Q: What does r²SCAN give for W₅Ge₃ (space group I4/mcm) (biaxially strained by -1% in the (001) plane)?
A: The mean density of states in a window of roughly ±0.4 eV centred on E_F is 0.591 states/eV per atom, the total energy per atom referenced to zero strain is 4.784 meV per atom and the average in-plane stress (tensile positive) is -4.789 GPa.

Task: estimate the WC result for PtNi₅Si₆ (space group Pmm2).
Answer: mean density of states in a window of roughly ±0.4 eV centred on E_F 0.281 states/eV per atom

Q: What does HSE06 give for Ba₅Ga₆ (space group P6̄m2) (using the Ba₅Al₆ cell parameters)?
A: The mean density of states in a window of roughly ±0.4 eV centred on E_F is 0.506 states/eV per atom, the Voigt–Reuss–Hill shear modulus is 17.63 GPa, the Hill-averaged Young's modulus is 42.32 GPa, the C11 is 48.36 GPa, the C12 is 7.25 GPa and the C13 is 14.19 GPa.

Task: estimate the PBEsol result for Ag2NiAu9 (space group C2/m).
Answer: mean density of states in a window of roughly ±0.4 eV centred on E_F 0.425 states/eV per atom

Task: estimate the PBEsol result for SrCu₄Sn₂ (space group I4/mcm) (biaxially strained by +2.4% in the (001) plane).
Answer: mean density of states in a window of roughly ±0.4 eV centred on E_F 0.310 states/eV per atom and average in-plane stress (tensile positive) 3.385 GPa

Q: What does r²SCAN give for CuIn₄AlO₈ (space group F4̄3m)?
A: The mean density of states in a window of roughly ±0.4 eV centred on E_F is 0.385 states/eV per atom and the highest spin magnetic moment among all atomic sites is 0.184 Bohr magnetons.

Task: estimate the PBEsol result for La2Fe17 (space group R-3m) (-2% biaxial strain in the (0001) plane) (remark: doubtful: the average over energy may be far from the value at the Fermi level itself, and can even change the other way).
Answer: mean density of states in a window of roughly ±0.4 eV centred on E_F 1.404 states/eV per atom

Task: estimate the HSE06 result for Zn2SbFe3O8 (space group R-3m).
Answer: mean density of states in a window of roughly ±0.4 eV centred on E_F 0.203 states/eV per atom, DOS spin polarization near E_F -100 % and highest spin magnetic moment among all atomic sites 3.811 Bohr magnetons

Q: What does PBEsol give for RuCo2Ni2Si10 (space group R3m) (at 6 GPa)?
A: The mean density of states in a window of roughly ±0.4 eV centred on E_F is 0.266 states/eV per atom.

Q: What does r²SCAN+D3(BJ)-ATM give for YRu3AlSn (space group P63/mmc) (+3.6% biaxial strain in the (0001) plane, other dimensions held)?
A: The mean density of states in a window of roughly ±0.4 eV centred on E_F is 1.084 states/eV per atom, the total energy per atom referenced to zero strain is 46.32 meV per atom and the average in-plane stress (tensile positive) is 10.48 GPa.

Q: What does r²SCAN give for CrPt6Au (space group P4/mmm) (spins alternating (100) planes)?
A: The mean density of states in a window of roughly ±0.4 eV centred on E_F is 0.986 states/eV per atom and the highest spin magnetic moment among all atomic sites is 3.077 Bohr magnetons.

Q: What does PBEsol give for Ba₄NiAgO₈ (space group Cmmm) (-2% uniaxial strain parallel to [100])?
A: The mean density of states in a window of roughly ±0.4 eV centred on E_F is 0.746 states/eV per atom, the DOS spin polarization near E_F is -18.19 %, the highest spin magnetic moment among all atomic sites is 0.275 Bohr magnetons, the total energy per atom referenced to zero strain is 2.889 meV per atom and the uniaxial normal stress (compression negative) is -2.927 GPa.

Task: estimate the SCAN+rVV10 result for MnHgTe₂ (space group R3̄m) (parallel spins).
Answer: mean density of states in a window of roughly ±0.4 eV centred on E_F 0.329 states/eV per atom, DOS spin polarization near E_F 55.98 % and highest spin magnetic moment among all atomic sites 3.664 Bohr magnetons

Q: What does HSE03 give for MgY₂Zn₂Cd₂ (space group P1̄) (P1̄ ordering, 43% unlike pairs)?
A: The mean density of states in a window of roughly ±0.4 eV centred on E_F is 0.518 states/eV per atom.

Task: estimate the r²SCAN result for Y₁₂TlSn₃ (space group P4/mmm).
Answer: mean density of states in a window of roughly ±0.4 eV centred on E_F 1.312 states/eV per atom

Task: estimate the PBEsol+SOC result for Hf₂NbVN₄ (space group P1̄) (P1̄ ordering, 80% unlike pairs).
Answer: mean density of states in a window of roughly ±0.4 eV centred on E_F 0.273 states/eV per atom

Q: What does SCAN give for NiPtSi₄ (space group P2₁2₁2)?
A: The mean density of states in a window of roughly ±0.4 eV centred on E_F is 0.333 states/eV per atom.

Task: estimate the PBEsol result for Fe₅B₂Si (space group I4/mcm) (+2.4% uniaxial strain parallel to [100]).
Answer: mean density of states in a window of roughly ±0.4 eV centred on E_F 0.938 states/eV per atom, DOS spin polarization near E_F -41.14 %, highest spin magnetic moment among all atomic sites 1.865 Bohr magnetons, total energy per atom referenced to zero strain 4.007 meV per atom and uniaxial normal stress (compression negative) 5.431 GPa

Q: What does r²SCAN+SOC give for Ba3Cr2O8 (space group R-3m) (+0.75% biaxial strain in the (10-10) plane) (remark: doubtful: the cell's symmetry or starting geometry may have kept it from a lower structure)?
A: The mean density of states in a window of roughly ±0.4 eV centred on E_F is 0.398 states/eV per atom and the highest spin magnetic moment among all atomic sites is 0.973 Bohr magnetons.

Task: estimate the r²SCAN result for MgVN₂ (space group R3̄m) (AFM stacking of FM (101̄1) layers).
Answer: mean density of states in a window of roughly ±0.4 eV centred on E_F 0.479 states/eV per atom, highest spin magnetic moment among all atomic sites 0.512 Bohr magnetons and relative energy vs. FM start 81.43 meV per V atom

Task: estimate the HSE06 result for Pd₈Sn₃ (space group C2/m) (+4.5% uniaxial strain parallel to [100]) (remark: doubtful: the average over energy may be far from the value at the Fermi level itself, and can even change the other way).
Answer: mean density of states in a window of roughly ±0.4 eV centred on E_F 0.318 states/eV per atom

Q: What does PBEsol give for ordered TiVSi₂As₁.₅P₀.₅ (space group I4mm)?
A: The mean density of states in a window of roughly ±0.4 eV centred on E_F is 0.350 states/eV per atom, the Voigt–Reuss–Hill shear modulus is 117.1 GPa, the Hill-averaged Young's modulus is 279.8 GPa, the C11 is 356.1 GPa, the C12 is 29.62 GPa and the C13 is 69.95 GPa.

Q: What does r²SCAN give for Co₂Ir₃NiAl₆ (space group Pm)?
A: The mean density of states in a window of roughly ±0.4 eV centred on E_F is 0.263 states/eV per atom, the DOS spin polarization near E_F is 24.66 % and the highest spin magnetic moment among all atomic sites is 0.931 Bohr magnetons.

Q: What does PBEsol give for ScTi2B6 (space group P6/mmm) (on the lattice of ScV2B6)?
A: The mean density of states in a window of roughly ±0.4 eV centred on E_F is 0.184 states/eV per atom, the Voigt–Reuss–Hill shear modulus is 293.7 GPa, the Hill-averaged Young's modulus is 667.8 GPa, the C11 is 734.6 GPa, the C12 is 83.85 GPa and the C13 is 147.4 GPa.